Simulation summary

formula; space group; system; theory; remark; result
In on W's site in amorphous WSi2; -; mean over sites; PBEsol on r2SCAN geometries; "not checked against measurements; a learned potential made the glass"; ΔE_sub, reference: bulk In, bulk W 2.39 eV
interstitial Ni in amorphous GeSe; -; charge: +1, configurational average over supercells; DFT-r2SCAN; "not checked against measurements; a learned potential made the glass; charge or spin leaves the guest in some cells"; barrier to diffuse 10 Å from its lowest-energy site 1.35 eV
aqueous complexation reaction [In(H2O)6]³⁺ + CN⁻ = [In(CN)(H2O)5]²⁺ + H2O; -; ligand, in any protonation state: cyanide; ωB97M-V/SMD//B3LYP-D4 with no outer waters; "this method missed its lab check; the method's mean absolute error on like measurements is 9.3 log units"; "log10 of the stability constant at 25 °C 15.3; standard molar Gibbs energy of reaction at 25 °C -87.4 kJ mol⁻¹"
elementary step HCOOH(ad) → COOH(ad) + H(ad) on acac-modified Ir(111) (ligand density 1.9 nm⁻²); -; 1.61 nm² cell, acac: acetylacetonate; harmonic transition-state theory on r2SCAN+rVV10//rev-vdW-DF2; the same calculation in rev-vdW-DF2 missed its lab check on clean surfaces' barriers; "log10 of the rate constant of the forward reaction in s⁻¹ at 200 °C 7.5; log10 of the rate constant of the forward reaction in s⁻¹ at 300 °C 8.1; log10 of the rate constant of the forward reaction in s⁻¹ at 400 °C 8.6; log10 kb (s⁻¹ per site, unit coverages) at 300 °C -0.4"
CuAl; C2/m; Cl at a vacancy of Cu near Cu on Al's site, replacing one 2d Al atom, cell with β = 125°; DFT-r2SCAN; not checked against measurements; formation energy relative to that of off-center Cl on Al's site, at the 2d Al site -0.16 eV
a single Co adatom on Al(111) with Ga in a quarter of its top layer; -; -; transition-state theory on r2SCAN+rVV10; "not checked against measurements; the adatom is metastable, as it's lower once it enters or rearranges the surface; functionals disagree on its spin; the added element's arrangement is assumed; the prefactor is assumed, and may be tenfold off"; "rate constant kex(25 °C) per path for exchange with a surface atom 2e+10 s⁻¹; rate constant kex(100 °C) per path for exchange with a surface atom 5.8e+10 s⁻¹"
HfO2; Pca21, No. 29; nearest-neighbor F_O–Mg_Hf pair, charge 0, spin 1/2, on the O site with 3 Hf at a mean 2.10 Å, about C1 symmetry, nucleus: O with 3 Hf at 2.02 to 2.21 Å, 2.6 Å from the atom with the most spin; DFT-HSE06; "this charge is never the stable one; the electron may be partly the host's own"; "smallest-magnitude principal value of the ¹⁷O hyperfine tensor -1.12 MHz; ¹⁷O principal hyperfine coupling constant (middle by magnitude) -1.34 MHz; largest-magnitude principal value of the ¹⁷O hyperfine tensor -35.5 MHz; core contribution to the ¹⁷O Fermi contact term 9.50 MHz"
unfunctionalized NiAl(110); -; ordered monolayer of the carboxylic acid C12H24O3 (R-COOH → RCOO* + ½ H2, R = 11-hydroxyundecyl), coverage 3.46 molecules nm⁻², 2 per surface cell; optB88-vdW on rev-vdW-DF2 geometries; not checked against measurements; monolayer formation energy per molecule from the uncoated substrate and the vapor (negative values favorable) -2.96 eV
HfSiO4; I41/amd, No. 141; nearest-neighbor Si_Hf–Si_Hf pair, charge +1, spin 1/2, about C1 symmetry, nucleus: O with 1 Si at 1.70 Å and 1 Hf at 2.35 Å, with the most spin; r2SCAN on HSE06 geometries; in a test radical the isotropic part was over 25% off the all-electron value; "isotropic ¹⁷O HFCC -87.4 MHz; anisotropic ¹⁷O hyperfine coupling constant b (A∥ = a + 2b) -118 MHz"
Zn2SnO4; P4122; Ta on Zn's site, on the 4a site with 6 O neighbours at a mean 2.13 Å, in the growth that favours it most, with chemical potentials relative to the elements of -3.92 eV for Ta and -0.48 eV for Zn; r2SCAN with HSE06 band edges; "a lower state may be missing; an unsure finite-size correction; not checked against measurements"; "defect formation energy ΔHD,q (q = +3, EF = EV) -6.39 eV; formation energy with the Fermi level at midgap -1.49 eV"
molybdenum (321) surface with adsorbed MoO2; -; slab area 1.11 × 10⁻¹⁴ cm² per cell; optB88-vdW//rev-vdW-DF2; "not checked against measurements; at best metastable in rev-vdW-DF2"; "ΔE_ads per adsorbate (mean, 9.0 nm^-2, negative = exothermic) -6.34 eV; ΔE_ads per adsorbate (mean, 10.8 nm^-2, negative = exothermic) -5.57 eV"
GaAl3P4; P-43m, No. 215; point defect Sn_P, atomically ordered alloy; r2SCAN with HSE06 band edges + a polaron self-interaction correction; "may be too deep; a charge may not be stable; this method missed its lab check"; "(0/−) acceptor level above the valence band 1.13 eV; (0/−) acceptor level below the conduction band 1.18 eV"